Computed values

compound	space group	functional	refractive index n (λ → ∞)	electronic contribution to the dielectric constant	index of refraction n for 589 nm light	long-wavelength birefringence	optical anisotropy Δn (589 nm)	Abbe number (νd)
monoclinic RbPb₂YCl₈	P2/m	r2SCAN shifted to the HSE06 gap+SOC	1.86	3.45	1.91	0.072	0.079	20